Simulation summary

Q: What does transition-state theory on optB88-vdW//r2SCAN+rVV10 give for (cyclopentadienyl)tris(dimethylamido)hafnium adsorbed on a full inhibitor layer of N,N-dimethylaniline (bound by PhNMe2 → C8H10N* + ½ H2; 2.0 per nm²), less one molecule per cell, on pristine W(110) (surface cell area 1.48 nm², p = 10 Pa) (remark: not checked against measurements; with estimated vibrations)?
A: The log10 of the equilibrium site occupancy (fraction of sites) by the intact molecule at 250 °C, neglecting reactions is -2.2.

Q: What does transition-state theory on ωB97M-V//r2SCAN+rVV10 give for MoO2Cl2 adsorbed on a full inhibitor layer of 1,2,4-triazole (bound by triazole + NH2* → C2H2N3* + NH3; 3.4 per nm²) on amorphous Si3N4 with 4.3 NH2 and 4.3 NH per nm² (1.16 nm² cell, gas at 10 Pa) (remark: not checked against measurements; one patch of a glass that a learned potential made; the slab has a lower form; with estimated vibrations)?
A: The log10 of the equilibrium site occupancy (fraction of sites) by the intact molecule at 400 °C, neglecting reactions is -3.9.

Task: estimate the transition-state theory on rev-vdW-DF2//r2SCAN+rVV10 result for dichlorobis(cyclopentadienyl)hafnium adsorbed on a full inhibitor layer of (dimethylamino)trimethylsilane (bound by SiMe3(NMe2) → SiC5H14N* + ½ H2; 1.9 per nm²) on bare Ru(0001) (1.57 nm² cell, gas at 10 Pa) (remark: not checked against measurements; with estimated vibrations).
Answer: log10 of the equilibrium site occupancy (fraction of sites) by the intact molecule at 250 °C, neglecting reactions -9.9

Q: What does transition-state theory on rev-vdW-DF2//r2SCAN+rVV10 give for (cyclopentadienyl)tris(dimethylamido)hafnium adsorbed on a full inhibitor layer of butyl(dimethylamino)dimethylsilane (bound by SiMe2(nBu)(NMe2) + H* → SiC6H15* + C2H7N; 2.5 per nm²) on amorphous HfO₂ surface with an OH density of 6.7 nm⁻² (surface cell area 1.19 nm², p = 10 Pa) (remark: not checked against measurements; one patch of a glass that a learned potential made; with estimated vibrations)?
A: The log10 of the equilibrium site occupancy (fraction of sites) by the intact molecule at 250 °C, neglecting reactions is -9.4.

Task: estimate the transition-state theory on HSE06-D3(BJ)//r2SCAN+rVV10 result for butanethiol adsorbed on amorphous SiO₂ with 4.1 Si-CH₃ groups/nm² (surface cell area 1.45 nm², p = 10 Pa) (remark: not checked against measurements; one patch of a glass that a learned potential made; the slab may have a lower form).
Answer: log10 of the equilibrium site occupancy (fraction of sites) by the intact molecule at 250 °C, neglecting reactions -6.6

Q: What does transition-state theory on rev-vdW-DF2//r2SCAN+rVV10 give for bis(cyclopentadienyl)ruthenium adsorbed on amorphous Ta2O5 with 4.7 OH per nm² (1.27 nm² cell, gas at 10 Pa) (remark: not checked against measurements; one patch of a glass that a learned potential made; the slab has a lower form)?
A: The log10 of the equilibrium site occupancy (fraction of sites) by the intact molecule at 250 °C, neglecting reactions is -4.4.

Q: What does transition-state theory on r2SCAN+rVV10 give for trichloro(cyclopentadienyl)hafnium adsorbed on amorphous Al₂O₃ surface with an OH density of 7.2 nm⁻² (surface cell area 1.11 nm², p = 10 Pa) (remark: not checked against measurements; includes a surface proton's move; one patch of a glass that a learned potential made; the slab has a lower form)?
A: The log10 of the equilibrium site occupancy (fraction of sites) by the intact molecule at 250 °C, neglecting reactions is 0.0.

Q: What does transition-state theory on r2SCAN+rVV10 give for MoO2Cl2 adsorbed on a full inhibitor layer of pivalic acid (bound by tBuCOOH → C5H9O* + O* + ½ H2; 2.6 per nm²), less one molecule per cell, on pristine Mo(110) (surface cell area 1.54 nm², p = 10 Pa) (remark: not checked against measurements; with estimated vibrations)?
A: The log10 of the equilibrium site occupancy (fraction of sites) by the intact molecule at 400 °C, neglecting reactions is 0.0.